We ran r²SCAN+U on La2NiO3(O2) (Cc) and found that its formation energy is -2.65 eV/atom.
When MoO3(SeO2)(NO2) (I4cm) is calculated with r²SCAN+rVV10, the formation energy is -0.92 eV/atom.
When monoclinic YLaTeO6 (P2/c) is calculated with r²SCAN+rVV10, the formation energy is -2.80 eV/atom.
When HfGa (P4/mmm) (no spin) is calculated with r2SCAN, the formation energy is -0.44 eV/atom.
When orthorhombic PdFe5 (Cmme) is calculated with r2SCAN, the formation energy is 0.01 eV/atom.
We ran r2SCAN on ScHfSi (P4/nbm) and found that its formation energy is -0.69 eV/atom.
When rhombohedral AlF (R-3) is calculated with r2SCAN, the formation energy is -2.51 eV/atom.
We ran r2SCAN on orthorhombic TiMnO4 (Pmn2_1) and found that its formation energy is -2.65 eV/atom.
When Lu2RuO5 (P21/c) is calculated with r2SCAN, the formation energy is -2.77 eV/atom.
We ran HSE06 on InGa7As8 (F-43m) and found that its formation energy is -0.42 eV/atom.
When monoclinic AgTa3Si (Cm) is calculated with r2SCAN, the formation energy is -0.28 eV/atom.
We ran r²SCAN+U on rhombohedral RuCrMg2O6 (R3) and found that its formation energy is -2.23 eV/atom.
When full-Heusler SnTiPd2 is calculated with r²SCAN+rVV10, the formation energy is -0.63 eV/atom.
We ran r²SCAN+rVV10 on KAg5Te2Se (P42/mnm) and found that its formation energy is -0.34 eV/atom.
We ran r²SCAN+rVV10 on orthorhombic Bi3Pd3Y (Pmm2) and found that its formation energy is -0.49 eV/atom.
We ran r²SCAN+U on monoclinic Fe14Mn2CaO24 (Cm) and found that its formation energy is -1.77 eV/atom.
When orthorhombic RuWHf (Pmma) is calculated with r2SCAN, the formation energy is -0.47 eV/atom.
We ran r2SCAN on monoclinic Al2AuCr (Pm) and found that its formation energy is -0.23 eV/atom.
We ran r²SCAN+rVV10 on tetragonal Fe2AgLiTe4 (I-4) and found that its formation energy is -0.23 eV/atom.
When monoclinic NbNiF8 (C2/m) is calculated with r²SCAN+U+rVV10, the formation energy is -2.64 eV/atom.
When hexagonal Ir27Ni18PaTh8 (P6/mmm) is calculated with r2SCAN, the formation energy is -0.53 eV/atom.
We ran r²SCAN+rVV10 on tetragonal CuNbO5C (P4mm) and found that its formation energy is -1.64 eV/atom.
We ran r2SCAN on tetragonal AlFe2B2 (P4/mbm) and found that its formation energy is -0.30 eV/atom.
When Pd8AuAl2 (C2/m) is calculated with r2SCAN, the formation energy is -0.50 eV/atom.